Calculated properties

crystal	space group	system	functional	remark	zero-field splitting D (spin-spin part only) [MHz]	size of the zero-field splitting E (spin-spin part only) [MHz]
diamond (carbon)	-	substitutional Li atom, charge 0, spin 3/2, about C3v symmetry	PBEsol on HSE06 geometries	such values missed their lab check; not corrected for spin contamination	-212	0.00
4H-SiC	P63mc	vanadium (V, which isn't a vacancy) on Si's site next to a vacancy of Si, 4H polytype, charge -1, spin 1, on the hexagonal site of Si and the quasi-cubic site of Si, about Cs symmetry	HSE06	such values missed their lab check; not corrected for spin contamination; values under 150 MHz may be the supercell's	1967	123